crystal & case & functional & remark & result \\
\hline
a-GaZnO (Ga:Zn = 5:1) & Ga atom (bonded to 4 O; 3.48 Å from the defect) at interstitial H (charge -1; as H on metal; nearest metals Ga at 1.6 Å, Ga at 2.4 Å, Ga at 2.9 Å, Ga at 3.0 Å and Zn at 3.1 Å) & HSE06 on r2SCAN geometries & such values missed their lab check; a learned potential made the glass; usually not the lowest form at this charge & quadrupole coupling C_Q of ⁷¹Ga 14.8 MHz \\
a-InGaO (In:Ga = 1:5) & Ga atom (bonded to 4 O at 1.81 to 1.87 Å), defect-free, quenched sample 1 & DFT (r2SCAN) & such values missed their lab check; a learned potential made the glass & quadrupole coupling C_Q of ⁷¹Ga -15.0 MHz; field-gradient asymmetry η 0.39 \\
non-crystalline In–Ga–Zn oxide with [In]:[Ga]:[Zn] = 2:1:1 & Ga atom (with a share of the trapped electrons; neighbours O at 1.84, 1.89 and 1.95 Å; nearest metal Zn at 2.37 Å; 2.61 Å from the defect) at an O vacancy holding one H (charge -1; as H on metal; the missing O was bonded to 3 In and 1 Ga; nearest metals In at 1.8 Å, In at 2.4 Å, Ga at 2.6 Å, In at 3.5 Å and In at 3.6 Å) & LAK on r2SCAN geometries & such values missed their lab check; a learned potential made the glass; it may ionize in a larger cell; metals trap two of the electrons, and in HSE06 such forms are almost never as stable as charge +1; includes a lasting rearrangement of the glass & quadrupole coupling C_Q of ⁷¹Ga -23.2 MHz; field-gradient asymmetry η 0.42 \\
non-crystalline In–Ga–Zn oxide with [In]:[Ga]:[Zn] = 1:3:2 & Ga atom (bonded to 4 O; 3.91 Å from the defect) at interstitial H (charge -1; as a hydroxyl; nearest metals Zn at 2.5 Å, In at 2.7 Å, Ga at 2.8 Å, In at 2.8 Å and In at 3.0 Å) & DFT (r2SCAN) & such values missed their lab check; a learned potential made the glass; metals trap two of the electrons, and in HSE06 such forms are almost never as stable as charge +1; includes a lasting rearrangement of the glass & quadrupole coupling C_Q of ⁷¹Ga 26.2 MHz; field-gradient asymmetry η 0.21 \\
amorphous InGaZnO4 (cooled at 270 K/ps) & Ga atom (bonded to 4 O; 3.85 Å from the defect) at interstitial H (charge +1; as a hydroxyl; nearest metals Zn at 2.3 Å, In at 2.5 Å, Zn at 2.8 Å, In at 2.9 Å and Zn at 3.1 Å) & DFT (r2SCAN) & such values missed their lab check; a learned potential made the glass & quadrupole coupling C_Q of ⁷¹Ga 12.7 MHz; field-gradient asymmetry η 0.81 \\
a-InGaO (In:Ga = 3:1) & Ga atom (bonded to 5 O; 2.39 Å from the defect) at interstitial H (charge +1; as a hydroxyl; nearest metals Ga at 2.4 Å, In at 2.5 Å, Ga at 2.5 Å, In at 2.6 Å and In at 3.3 Å) & HSE06 on r2SCAN geometries & such values missed their lab check; a learned potential made the glass & quadrupole coupling C_Q of ⁷¹Ga 15.9 MHz \\
amorphous In-Ga-Zn oxide (In:Ga:Zn = 4:2:3) & Ga atom (bonded to 4 O; 2.19 Å from the defect) at interstitial H (charge -1; as a hydroxyl; nearest metals Ga at 2.2 Å, Zn at 2.2 Å, Ga at 2.5 Å, Zn at 2.6 Å and In at 3.1 Å) & DFT (r2SCAN) & such values missed their lab check; a learned potential made the glass; metals trap two of the electrons, and in HSE06 such forms are almost never as stable as charge +1; includes a lasting rearrangement of the glass & quadrupole coupling C_Q of ⁷¹Ga 12.5 MHz; field-gradient asymmetry η 0.69 \\
amorphous In-Ga-Zn oxide (In:Ga:Zn = 1:1:2) & Ga atom (with a share of the trapped electrons; neighbours O at 1.84, 1.86 and 1.90 Å; nearest metal Zn at 2.55 Å; 1.73 Å from the defect) at an O vacancy (charge 0; the missing O was bonded to 1 In, 1 Ga and 2 Zn; nearest metals Ga at 1.7 Å, Zn at 1.7 Å, In at 1.8 Å, Zn at 2.3 Å and In at 3.4 Å) & LAK on r2SCAN geometries & such values missed their lab check; a learned potential made the glass & quadrupole coupling C_Q of ⁷¹Ga -9.3 MHz; field-gradient asymmetry η 0.53 \\